DFT results

With DFT-r2SCAN, we obtain for BaSrMg2Ta2N6 in Pmmn a weighted surface energy γ̄ (Wulff shape) of 0.72 J/m², a Wulff area ratio A_{hkl}/A_total for the dominant form of 61 %, an ECS flatness of 2.84, a Wulff shape elongation of 1.31 and a formation energy at a particle size of 5 nm of -1.190 eV atom⁻¹.
With DFT-r2SCAN, we obtain for Mn3VON3 in No. 160 a largest site-resolved magnetic moment of 3.66 μB, a saturation magnetization of 0.61 T, an abs(P(EF)) of 15 % and an energy of the lowest non-ferromagnetic order relative to the ferromagnetic state of -236 meV per magnetic atom.
Calculations on Ir3AlSi3 in No. 76 with DFT-PBEsol yield a bulk elastic modulus of 213 GPa.
Calculations on Ni8Ir18Sn in No. 71 with r2SCAN, harmonic yield a r2SCAN frequency of the lowest optical mode at Γ (negative values denote imaginary frequencies) of 82 cm⁻¹, a max. phonon frequency at q = 0 (r2SCAN, without NAC) of 243 cm⁻¹, an ω_min at cell-doubling q-points (r2SCAN, negative if imaginary) of 60 cm⁻¹, a r2SCAN most negative phonon frequency (0 if no imaginary modes) of 0 cm⁻¹, a highest lattice vibrational frequency from the r2SCAN meta-GGA of 243 cm⁻¹ and an average phonon frequency (r2SCAN) of 156 cm⁻¹.